Calculated properties

We ran transition-state theory on r²SCAN+rVV10 on a single Ir atom adsorbed on graphene (remark: this method missed its lab check on barriers; only a scale, as the barrier is under 3 kT) and found that its per-path rate constant for hopping in the lowest-barrier direction at 100 °C is 7.8e+10 s⁻¹, its per-path rate constant for hopping in the lowest-barrier direction at 250 °C is 1.7e+11 s⁻¹ and its per-path rate constant for hopping in the lowest-barrier direction at 400 °C is 2.7e+11 s⁻¹.

We ran PBEsol + Boltzmann transport with a constant mean free path on L21 Ni2TiSn (r²SCAN geometry) (remark: the same calculation in r2SCAN missed its lab check; the lattice has imaginary phonons at 295 K in one or more functionals) and found that its initial slope dρ_H/dB of the ordinary Hall resistivity at 295 K (negative if electron-like) is 2.96 ×10⁻¹⁰ m³/C.

When an O atom (in a molecule with no bond to the surface; bonded to C) of intact adsorbed CF3COOH on a-SiO2 with CH3 bonded to surface Si at 4.1 groups/nm² (adsorbed at a surface density of 0.69 × 10¹⁴ per cm²) is calculated with r²SCAN ΔSCF on r²SCAN+rVV10 geometries (remark: not checked against measurements; one small patch, and a learned potential made the glass), the O 1s XPS chemical shift referenced to the O atom bonded to C in the free CF3COOH molecule is -1.71 eV, the O 1s XPS shift due to initial-state effects, relative to C-bound O in CF3COOH vapor is -0.66 eV and the final-state relaxation contribution to the O 1s chemical shift from oxygen bonded to carbon in the free CF3COOH molecule is -1.05 eV.

When 1H-WSe2 monolayer, free-standing, with two side-by-side Se vacancies in the upper Se plane and one Bi atom is calculated with r²SCAN+rVV10 (remark: not checked against measurements), the top-to-bottom penetration barrier (E_b) from the as-landed adsorbed state is 6.68 eV and the activation energy for passing through the sheet from below, starting from the landing site is 4.01 eV.

We ran ωB97X-D3(BJ) on gaseous PMe2 (name: dimethylphosphorus) and found that its centre-to-ligand P–C distance is 1.840 Å and its C–P–C angle is 98 °.

When the reaction [C5H7O2]* + Ru(cymene)(chd) → [C5H7O2]Ru(cymene)* + chd (Ru(cymene)(chd) = (1,3-cyclohexadiene)(p-cymene)ruthenium) at a full inhibitor layer of acetylacetone (enol) (bound by Hacac + NH2* → C5H7O2* + NH3; 3.4 per nm²), less one molecule per cell, on amorphous Si3N4 with 4.3 NH2 and 4.3 NH per 100 Å² of surface (1.16 nm² surface unit cell, gas-phase pressure of 10 Pa) is calculated with transition-state theory on rev-vdW-DF2//r²SCAN+rVV10 (remark: not checked against measurements; a spectator ligand has slipped on or left its metal; crowded by its periodic images; from a constrained structure, not a true saddle; its edge-sharing tetrahedra may be unusually reactive; one patch of a glass that a learned potential made; the products lie above the transition state; the slab has a lower form; with estimated vibrations), the log10 of the net turnover frequency in s⁻¹ at 150 °C, neglecting competing reactions is -24.5, the log10 of the net turnover frequency in s⁻¹ at 250 °C, neglecting competing reactions is -19.9 and the log10 of the net turnover frequency in s⁻¹ at 350 °C, neglecting competing reactions is -16.7.

When an In atom (bonded to 6 O; to 5 O without the defect; 3.36 Å from the defect) at interstitial H (charge -1; as H on metal; nearest metals Zn at 1.6 Å, In at 2.0 Å, Zn at 3.0 Å, Ga at 3.1 Å and Zn at 3.2 Å) in amorphous In-Ga-Zn oxide (In:Ga:Zn = 5:1:6) is calculated with LAK on r²SCAN geometries (remark: such values missed their lab check, which had only other elements; a learned potential made the glass; usually not the lowest form at this charge), the ¹¹⁵In nuclear quadrupole coupling constant (C_Q) is 142 MHz.

We ran r²SCAN + transition-state theory with r²SCAN vibrations on the Cu vacancy on Al-terminated θ-CuAl2(001) (unreconstructed surface, lowest-energy termination) (remark: this method missed its lab check on pure metals' adatoms; its lowest form is Al vacancy plus Al on Cu's site) and found that its log10 of the surface-defect hopping diffusivity in cm²/s at 300 °C is -8.5, its log10 [δ_sD_s (cm³/s)], 100 °C, stoichiometric compound is -30.2, its log10 [δ_sD_s (cm³/s)], 300 °C, stoichiometric compound is -22.6 and its log10 [δ_sD_s (cm³/s)], 400 °C, stoichiometric compound is -20.5.